First-principles data

Si2N2O (Cmc2_1, no. 36), Zn(Si), in its lowest form at each charge by HSE06 (remark: the supercell may bias an open shell's anisotropy; not checked against measurements) → rate of change of formation energy with (001) in-plane biaxial tensile strain at charge 0 -129 meV/%, strain derivative of the defect formation energy under uniaxial tension along [100], charge state 0 -79 meV/%
F atom in an interstitial site of the asymmetric 70° (10 -6 -4 1)/(8 -6 -2 -9) GB in hcp Ru, site ranked 57 of 79 from the most stable by a learned potential, 0.99 solute atoms per nm² by r2SCAN + Landauer transport (remark: this method missed its lab check on pure metals' clean boundaries; it moved off that site as it relaxed) → solute-induced increase in specific grain boundary resistance 0.027 fΩ m², area-normalized resistance 0.786 fΩ m², mean probability of electron backscattering into the (10 -6 -4 1) grain for incidence from that grain 52.5 %, mean probability of electron backscattering into the (8 -6 -2 -9) grain for incidence from that grain 58.2 %, conductance per area from the Landauer formula 0.7043 ×10¹⁵ S/m²
low-density non-crystalline InGaZnO4 (mass density 5.53 g/cm³), O atom (neighbours Ga at 1.82 Å (which has 4 O), Zn at 2.02 Å (5 O), In at 2.08 Å (5 O); 2.38 Å from the defect) at an O vacancy (charge +2; the missing O was bonded to 1 In and 2 Ga; nearest metals In at 2.3 Å, Ga at 2.5 Å, Zn at 2.9 Å, Ga at 3.1 Å and Ga at 3.5 Å) by r²SCAN (remark: not checked against measurements; a learned potential made the glass; without the cell's charged background, about 0.2 eV higher per unit of positive charge; with the core hole its sign may differ) → initial-state O 1s binding energy relative to the average for oxygen in the defect-free film 0.28 eV, initial-state oxygen 1s core-electron binding energy minus that of the same atom without the defect 0.77 eV
CCCCC adsorbed on the Al/Rh-terminated RhAl(110) surface by r2SCAN+rVV10//rev-vdW-DF2 (remark: the same calculation in rev-vdW-DF2 missed its lab check) → ΔE_form (ref. CH4(g) and H2(g)) 10.81 eV
the aqueous cleavage of the Si-Si bond of SiF3-SiH3 (a cluster model of silicon) by HF, 3 further explicit waters, etchant at 1 mol/L, associative path by ωB97M-V/SMD//B3LYP-D4 (remark: this method missed its lab check) → relative electronic energy of the pre-reactive complex (separated reactants set to zero) -26.8 kJ mol⁻¹, electronic energy of TS1 (Si–F bond formation and 2 H transfers) relative to the separated reactants -21.1 kJ mol⁻¹, adduct-intermediate electronic energy measured from the reactants at infinite separation -52.0 kJ mol⁻¹, electronic energy of the second transition state relative to the separated reactants (Si-O forms, Si-Si breaks and H transfer) 60.8 kJ/mol, electronic energy of the post-reaction complex with respect to the separated reactants -157.2 kJ mol⁻¹
gas-phase oxidative addition of HCl to Ir(acac) to give IrH(acac)Cl, acac: acetylacetonate by CCSD(T)//ωB97X-D3(BJ) (remark: the same calculation in ωB97M-V missed its lab check on transition metals' reaction enthalpies) → 298 K reaction enthalpy -267.3 kJ mol⁻¹
diamond cubic Si (Fd-3m), Pt on Si's site next to interstitial O, charge +1, Cs symmetry by RPBE at r2SCAN's lattice → mean bond length d_O–Si from the defect O to its 2 nearest Si atoms (64-atom host supercell, 1×1×1 k-mesh) 1.635 angstrom
bare (111)-oriented rhodium surface, surface Rh atom (bonded to 9 Rh, and to Si and Br of the adsorbate; 0.2 Å above the adsorbate-free surface's top heavy atom) beside reacted SiBr4 (split into BrSi (on Rh) and 3 × Br (on Rh)), coverage 1.01 per nm² by r2SCAN ΔSCF on r2SCAN+rVV10 geometries (remark: its lab check passed, but had no case like this; other products may be lower) → BE(Rh 3d5/2) relative to the Fermi edge with single-line experimental calibration 306.96 eV, Rh 3d5/2 chemical shift referenced to the substrate's own Rh 3d5/2 line -0.26 eV, initial-state Rh 3d5/2 chemical shift referenced to the substrate signal -0.41 eV, final-state contribution to the Rh 3d5/2 core-level shift relative to the substrate peak 0.15 eV
CoSi2 (Fm-3m), fluorite-type structure, in biaxial tension in (111), equal strains in the plane, free along its normal by r²SCAN (remark: past the first instability in r2SCAN) → normal stress σ along the in-plane [1-10] direction at the highest point of the stress-strain curve (σ > 0 in tension) 33.3 GPa, tension-positive in-plane direct stress at right angles to [1-10] at the highest stress reached 33.3 GPa, smallest silicon–silicon separation at maximum stress between atoms that were neighbours at zero strain 2.8 angstrom, longest Si–Si bond length at peak stress (bonds as defined in the unstrained crystal) 3.09 angstrom, min. Co-Si distance at max. stress (neighbors defined at zero strain) 2.29 angstrom, maximum Co–Si bond length at peak stress (bonds as defined in the unstrained crystal) 2.62 angstrom
densified amorphous SiO2, one CH4 molecule, at one cell's bottleneck, in a ring of 10 Si and 10 O atoms, centred 2.04 Å from the nearest atom of the undisturbed glass, closest contact H to O 2.18 Å, at the transition state by r2SCAN+rVV10 (remark: the glass is a bond-switching model) → 7th highest harmonic frequency from the guest-only partial Hessian 1360 cm-1, 8th highest harmonic frequency from the guest-only partial Hessian 1340 cm-1, 9th highest harmonic frequency from the guest-only partial Hessian 1310 cm-1, 10th highest harmonic frequency from the guest-only partial Hessian 520 cm-1, 11th highest harmonic frequency from the guest-only partial Hessian 480 cm-1, 12th highest harmonic frequency from the guest-only partial Hessian 390 cm-1
reactant complex of the gas-phase ligand exchange Rh(cod)Cp + AlCl3 → Rh(cod)Cl + AlCpCl2, singlet; cod: 1,5-cyclooctadiene by ωB97M-V//ωB97X-D3(BJ) (remark: not checked against measurements) → H(298 K) − ΣH(free reactants, 298 K) -81.7 kJ mol⁻¹
wurtzite GaN with Lu on 33.3% of the cation sites, (0001) film at 0% biaxial strain, one quasi-random Ga32Lu16N48 cell, single domain by r²SCAN (remark: not checked against measurements) → piezoelectric stress coefficient e33 1.66 C m⁻², piezoelectric stress coefficient e31 -0.55 C m⁻², piezoelectric stress coefficient e15 -0.27 C m⁻², thin-film piezoelectric stress constant e31,f (clamped) -1.42 C m⁻²